First-principles data

| Crystal | Space group | Case | Method | Remark | Result |
|---|---|---|---|---|---|
| amorphous 2:1:2 indium-gallium-zinc oxide | - | O atom (bonded to 1 In and 2 Zn; 2.87 Å from the defect) at interstitial H (charge +1; as a hydroxyl; nearest metals Zn at 2.3 Å, Ga at 2.5 Å, Zn at 2.5 Å, In at 2.7 Å and Ga at 2.9 Å) | r2SCAN | such values missed their lab check; a learned potential made the glass | quadrupole coupling C_Q of ¹⁷O 5.80 MHz; field-gradient asymmetry η 0.35 |
| 2H-WSe2 | P63/mmc | vacancy of W, net spin 2 μB at charge 0 and 3 μB at charge -1, in a metastable form at charge 0 | r²SCAN + one-dimensional multiphonon theory with HSE06 coupling | the spin is unsure; the carrier changes its orbital on the way; from an extrapolated curve; other routes probably dominate; such values missed their lab check badly, and real capture can be far faster | direct multiphonon capture cross-section at 300 K (hole capture at charge -1) 1.8e-16 cm² |